Computed values

* neutral Ru atom interacting with a neutral Te atom in vacuum, lowest-lying state found, taken as positive with the positive pole at Te: scalar-relativistic r2SCAN dipole moment function μ(R) at R = 0.8 Å 2.56 D, dipole moment function μ(R) at R = 0.9 Å 1.88 D, dipole moment function μ(R) at R = 1 Å 1.56 D, dipole moment function μ(R) at R = 1.1 Å 0.82 D, dipole moment function μ(R) at R = 1.2 Å 0.91 D, dipole moment function μ(R) at R = 1.3 Å 0.73 D
* an isolated pair of neutral Fe and Cs atoms, lowest electronic state found, positive if the Cs end is positive: scalar-relativistic r2SCAN dipole moment function μ(R) at R = 0.7 Å 0.04 D, dipole moment function μ(R) at R = 0.8 Å 1.10 D, dipole moment function μ(R) at R = 0.9 Å 1.74 D, dipole moment function μ(R) at R = 1 Å 1.60 D, dipole moment function μ(R) at R = 1.1 Å 0.58 D, dipole moment function μ(R) at R = 1.2 Å -0.36 D
* neutral Ga atom interacting with a neutral Ta atom in vacuum, lowest-lying state found, taken as positive with the positive pole at Ta: scalar-relativistic r2SCAN dipole moment function μ(R) at R = 0.35 Å -0.45 D, dipole moment function μ(R) at R = 0.4 Å 1.63 D, dipole moment function μ(R) at R = 0.45 Å 3.00 D, dipole moment function μ(R) at R = 0.5 Å 3.38 D, dipole moment function μ(R) at R = 0.6 Å 5.80 D, dipole moment function μ(R) at R = 0.7 Å 3.69 D
* neutral Mg atom interacting with a neutral Te atom in vacuum, lowest-lying state found, taken as positive with the positive pole at Te: scalar-relativistic r2SCAN (remark: the basis may hold a barely bound electron too tightly) dipole moment function μ(R) at R = 0.4 Å 0.00 D